Calculated properties

Y2ScAlN4 [C2/m] was studied in hybrid DFT (HSE06), where its computed bandgap equals 1.30 eV.
LaPtSi₂ [No. 63] was studied in DFT (PBEsol), where its computed bandgap equals 0.00 eV.
SrCa₃Ir₂Ag₂N₂ [No. 51] was studied in DFT (PBEsol), where its computed bandgap equals 0.00 eV.
Within mBEEF, Fe₄Sb₅O₁₃ [No. 2] (remark: not the ground state; doubtful: the gap is so narrow that the bands may be crossed or inverted) is found to have a computed bandgap of 0.05 eV.